| Formula | Space group | System | Method | Remark | Result |
|---|---|---|---|---|---|
| diamond cubic Si | Fd-3m | interstitial Fe next to interstitial H, charge +2, spin 3/2, about Cs symmetry, nucleus: Si with 4 Si at 2.35 to 2.41 Å and 1 Fe at 2.77 Å, 2.77 Å from the atom with the most spin, mean of 2 alike | PBEsol on HSE06 geometries | - | site spin magnetisation (Voronoi-cell integration) -0.001 electrons |
| bare Mo(110) surface | - | ordered monolayer of the thiol C8H18S (R-SH → RS* + ½ H2, R = octyl), 4.77 molecules per nm², 1 per cell | BEEF-vdW on rev-vdW-DF2 geometries | this kind of calculation missed its lab check; such changes were mostly too negative | change in work function after coating (Δφ) -1.90 eV |